First-principles data

harmonic transition-state theory on RPBE//rev-vdW-DF2 predicts that the decomposition of surface-bound SiBr3N(CH3)2 to surface-bound SiBr2N(CH3)2 and Br on Si-terminated ZrSi2(021) (c < a < b) has a log10 of the backward rate constant in site⁻¹ s⁻¹ at 300 °C and unit coverages of -3.6 and a log10 of the reaction probability per incident gas molecule at 300 °C of -14.4.
hybrid DFT (HSE06) predicts that the complex formed by a substitutional bismuth dopant and the vacancy in Ge (lowest-energy configuration for each charge state) (remark: the spin is unsure) has a formation enthalpy change ΔHf of the defect (q = -1, EF = E_VBM) at -1.5% hydrostatic volumetric strain of -40 meV, a formation enthalpy change ΔHf of the defect (q = -1, EF = E_VBM) at +1.5% hydrostatic volumetric strain of 25 meV, a ΔEf at -2% biaxial strain in the (001) plane, lowest-energy defect orientation, q = -1, EF = E_VBM of -291 meV, a ΔEf at +2% biaxial strain in the (001) plane, lowest-energy defect orientation, q = -1, EF = E_VBM of -211 meV, a change in defect formation energy at -1% strain under uniaxial stress along [110] for charge state -1, most favorable orientation, Fermi level at the VBM of -104 meV and a change in defect formation energy at +1% strain under uniaxial stress along [110] for charge state -1, most favorable orientation, Fermi level at the VBM of -50 meV.